DFT results

Compound & Symmetry & System & Theory & Volume [Å3/atom] \\
\hline
lanthanum lutetium aluminum oxide LaLuAl2O6 & P-3m1 & at 15 GPa & DFT-r2SCAN & 11.5 \\
UPt4B & P6/mmm & +0.5% biaxial strain in the (11-20) plane & DFT-PBEsol & 15.9 \\
intermetallic CaLaGaSn & Amm2 & - & DFT-HSE06 & 29.5 \\
intermetallic YbCo2Ga2 & I4/mmm & - & r2SCAN+rVV10 & 15.6 \\